According to HSE06, an O-vacancy–H complex near the interface of HfO2 on SiO2 on Si(001) (0.1 Å into amorphous SiO2 from interface 1, the upper Si(001) face against SiO2) (remark: one site in one model) has a net spin magnetic moment in charge state -1 of 0.00 μ_B, a nearest-neighbour distance of the H atom (H–Si), q = -1 of 1.534 angstrom and an intrinsic atomic orbital charge, H atom, q = -1 of -0.19 e.

According to rev-vdW-DF2//r2SCAN+rVV10, the reaction O-H* + InEt3 → O-InEt2* + C2H6 (first ligand exchange) on (101)-oriented alpha-cristobalite SiO2 with a silanol number of 4.9 OH/nm2 (all single silanols) (slab area 1.63 nm² per cell) (remark: r2SCAN+rVV10 missed its lab check on barriers) has a transition-state energy above the adsorbed reactants of 0.45 eV, a saddle-point energy relative to the reactant asymptote of -0.42 eV, an E(TS) − E(adsorbed products) of 1.81 eV and an overall ΔE‡ including the desorption step (greatest rise from any state to any that follows it) of 0.45 eV.